DFT results

We ran r²SCAN+SOC on a neutral La antisite on the Sr site in tetragonal AgLa2Sr (No. 99) (32-atom cell, from the pure elements) and found that its defect formation enthalpy ΔH_f is 0.02 eV. When a neutral Te antisite on the Y site (next to 3 Se and 3 Te) in rhombohedral Y8PTe4Se3 (No. 166) (32-atom cell, from the pure elements) is calculated with PET-MAD-S 1.6 (machine-learned potential), the defect formation enthalpy ΔH_f is 2.00 eV. We ran PET-OMat-S (machine-learned potential) on a neutral vacancy on the Pt sublattice (next to 3 Ni, 5 Pd and 4 Pt) in monoclinic NiPd3Pt4 (No. 12) (32-atom cell, from the pure elements) and found that its defect formation enthalpy ΔH_f is 1.24 eV. We ran DFT-PBEsol on a neutral Cu interstitial in NaSnGaF6 (P312) (27-atom cell, from the pure elements) and found that its defect formation enthalpy ΔH_f is 3.16 eV. When a neutral In antisite on the Au site in trigonal In3Ag8Au (No. 156) (48-atom cell, from the pure elements) is calculated with rMS-RPBEl (remark: doubtful: it includes the strain energy of another functional's geometry), the defect formation enthalpy ΔH_f is -0.45 eV. We ran DFT-PBEsol on a neutral vacancy on the W sublattice (site 2 of 2) in trigonal W2Nb3TaC3 (No. 156) (36-atom cell, from the pure elements) and found that its defect formation enthalpy ΔH_f is 3.93 eV. We ran MACE-MPA-0+D3(BJ) (machine-learned potential) on a neutral S antisite on the Au site (site 1 of 2) in orthorhombic Au4Tl2S3 (No. 59) (36-atom cell, from the pure elements) and found that its defect formation enthalpy ΔH_f is 0.61 eV. When a neutral vacancy on the Mn sublattice in tetragonal Pt6MnY (No. 123) (32-atom cell, from the pure elements) is calculated with DFT-r2SCAN (remark: doubtful: it includes the strain energy of another functional's geometry), the defect formation enthalpy ΔH_f is 2.53 eV.